DFT results

BaV2O5 (space group C2) | PBE+U | magnetic moment per atom: 0.0 Bohr magnetons per atom
Ni₂CoTeO₆ (space group R3, No. 146) | HSE06 hybrid DFT | magnetic moment per atom: 0.3 Bohr magnetons per atom
RuCo (space group Pm3̄m, No. 221), on the lattice of CoFe | r2SCAN meta-GGA | magnetic moment per atom: 1.4 Bohr magnetons per atom
Mn₃Li₂TeO₈ (space group P6₃mc, No. 186) | r2SCAN meta-GGA | magnetic moment per atom: 0.9 Bohr magnetons per atom
LuCo3B2 (space group P6/mmm), on the lattice of LuOs3B2 | PW91 | magnetic moment per atom: 0.1 Bohr magnetons per atom
NiPtCoFe₃ (space group P4mm, No. 99) | GGA-PBEsol | magnetic moment per atom: 1.8 Bohr magnetons per atom
Mn₅S₈ (space group C2/m, No. 12) | GGA-PBEsol | magnetic moment per atom: 0.1 Bohr magnetons per atom
Zn₂CuI₆, free-standing 2D crystal | HSE06 hybrid DFT (remark: doubtful: the k-mesh, or the interpolation on it, may be too coarse) | magnetic moment per atom: 0.0 Bohr magnetons per atom